First-principles data

Compound & Case & Method & Remark & Result \\
\hline
the aqueous cleavage of the Ta-O bond of TaO(OH)2-OTaO(OH)2 (a cluster model of Ta2O5) by HCl & 3 further explicit waters, etchant at 1 mol/L, its parts already together, a path on which the metal first binds the new group & ωB97M-V/SMD//B3LYP-D4 & this method missed its lab check; no saddle was found, so a constrained structure stands in for it; includes the metal's uptake of water; the metal may hold too few waters; forms with a further bridge, which can be much lower, were left out & free energy of the second transition state (Ta–O bond breaking) relative to the isolated reactants at 25 °C -56.0 kJ mol⁻¹ \\
Si–N bond-breaking reaction between HF and Si(NHSiH3)2F-NHSiH3 (silicon nitride in the cluster approximation) under aqueous conditions & with 3 extra explicit water molecules and 1 M etchant, via an associative route & ωB97M-V/SMD//B3LYP-D4 & this method missed its lab check; in ωB97M-V/SMD it lies below a neighboring minimum, so is no barrier from that side & Gibbs free energy of the second transition state (H transfer) relative to the separated reactants at 25 °C 28.0 kJ mol⁻¹ \\